First-principles data

Fe(110)/C49-type TiSi$_2$(111) interface by r2SCAN+rVV10 → spacing 1.66 Å
Ir(001)/β-silicon nitride-type Si$_3$N$_4$(0001) interface by r2SCAN+rVV10 → spacing 1.53 Å
Ag(111)/brookite-type TiO$_2$(001) interface by r2SCAN+rVV10 → spacing 2.18 Å
Os(0001)/La$_2$O$_3$(0001) interface by r2SCAN+rVV10 → spacing 2.21 Å